* SiSn [P63mc], -1% biaxial strain in the (0001) plane: PBEsol (remark: without LO-TO splitting) highest phonon wavenumber at q = 0 (without LO–TO splitting) 351 cm^-1
* Cl4Cs2O2Os [C2/m]: SevenNet-l3i5+D3(BJ) (machine-learned potential) (remark: without LO-TO splitting) highest phonon wavenumber at q = 0 (without LO–TO splitting) 975 cm^-1